{"compound": "LiBaCl3", "space_group": "Pm-3m", "method": "r2SCAN+rVV10", "formation energy from the elements [eV/atom]": -2.62}
{"compound": "K2BeGeSe4", "space_group": "I-42m", "method": "r2SCAN+rVV10", "formation energy from the elements [eV/atom]": -0.97}
{"compound": "IrSb₂", "space_group": "P2₁/c", "method": "DFT-r2SCAN", "formation energy from the elements [eV/atom]": -0.43}
{"compound": "24R-carborundum", "method": "DFT-r2SCAN", "formation energy from the elements [eV/atom]": -0.30, "experimental value": "SiC (β, cubic, F-43m): formation enthalpy -65.3 kJ/mol (298 K)"}
{"compound": "Zr₃In₂Pb₃C₂", "space_group": "R-3m", "method": "DFT-r2SCAN", "formation energy from the elements [eV/atom]": -0.51}
{"compound": "NaRa₂Pt₂", "space_group": "R-3m", "method": "DFT-r2SCAN", "formation energy from the elements [eV/atom]": -0.41}
{"compound": "Lu₂SbCl₂", "space_group": "P-3m1", "method": "r2SCAN+rVV10", "formation energy from the elements [eV/atom]": -1.77}
{"compound": "Ba₂ZnI₂Cl₄", "space_group": "I4/mmm", "method": "r2SCAN+rVV10", "formation energy from the elements [eV/atom]": -2.09}